DFT results

| compound | case | method | remark | result |
|---|---|---|---|---|
| amorphous In-Ga-O with In:Ga = 1:2 | O atom (bonded to 3 Ga; to 1 In and 3 Ga without the defect; 3.55 Å from the defect) at an O vacancy (charge +2; the missing O was bonded to 1 In and 2 Ga; nearest metals Ga at 2.1 Å, Ga at 2.2 Å, In at 2.9 Å, In at 3.3 Å and Ga at 3.4 Å) | HSE06 on r²SCAN geometries | such values missed their lab check; a learned potential made the glass | ¹⁷O C_Q 5.91 MHz |
| protolytic cleavage of a ligand from ReF6 by CH3CH(CH3)OH yielding Re(CH3CH(CH3)O)F5 and HF in the gas phase | - | ωB97M-V//ωB97X-D3(BJ) | this method missed its lab check on activation energies; strong spin-orbit coupling is left out | H(TS) − H(separated reactants) at 298 K on the doublet (S = 1/2) surface 27.7 kJ mol⁻¹ |
| bare Mo(110) | band of the antisymmetric deformation of CH3 bonded to Si (2 modes per cell) at the reacting site after the step SiHMe3 → SiMe3* + H*, 1.1 nm² cell | r²SCAN+rVV10 | such values missed their lab check in r2SCAN+rVV10; the product may have lower forms | min. harmonic freq. in the band 1429 cm-1; highest harmonic frequency in the band 1442 cm-1 |
| an extra H atom in amorphous W64B20N16 | in one cell, at the most stable site, with nearby atoms W 1.85, W 1.88, B 2.26 Å away | r2SCAN meta-GGA | a learned potential made the glass | wavenumber of the lowest of three localised hydrogen modes in a rigid host 613 cm-1; middle of the three H normal-mode frequencies in a rigid host 1152 cm-1; vibrational frequency ν_max of H (highest of 3 modes, fixed host) 1468 cm-1 |
| SiO2(101) (α-cristobalite, 4.9 single silanols/nm²) | band of the O-H stretch of OH bonded to Si (one mode per cell) at the reacting site before the step O-Ru(C5H5)(CO)2* + H2O → O-Ru(OH)(CO)2* + CpH (earlier: RuCpEt(CO)2 binds at O-H and loses Et as C2H6), 1.6 nm² surface cell | GGA-PBEsol | such values missed their lab check in r2SCAN+rVV10 | harmonic vibrational wavenumber ν̃ 3626 cm-1 |
| the aqueous cleavage of the Si-Si bond of SiF3-Si(GeH3)3 (a cluster model of SiGe) by water | 3 further explicit waters, in pure water, associative path | LC-ωPBE-D3(BJ)/SMD//B3LYP-D4 | this method missed its lab check | activation free energy at 25 °C (largest rise from the reactants or any earlier minimum) 95.8 kJ mol⁻¹; log₁₀(k_TST/s⁻¹) per bond (pure H₂O, 25 °C) -4.0 |
| bare β-Mo2N-type tetragonal W2N(001) | ordered monolayer of the thiol C10H5F17S (R-SH → RS* + ½ H2, R = 1H,1H,2H,2H-perfluorodecyl), molecular coverage 2.18 nm⁻², 2 per periodic cell | r²SCAN+rVV10 on rev-vdW-DF2 geometries | this kind of calculation missed its lab check; such changes were mostly too negative | work function difference (coated minus uncoated) -0.42 eV |
| aqueous scission of the Ge-Ge bond in Ge(OH)-Ge by OH⁻ at the corner of a 10-atom germanium cage terminated with H, a cluster model of Ge (111) | with 3 extra water molecules treated explicitly, 1 mol L⁻¹ etchant, direct pathway involving no adduct | ωB97M-V/SMD//B3LYP-D4 | this method missed its lab check; the vibrations don't confirm a saddle | relative Gibbs free energy of TS1 (Ge-O bond making, Ge-Ge bond breaking, 25 °C, separated reactants = 0) 63.2 kJ mol⁻¹ |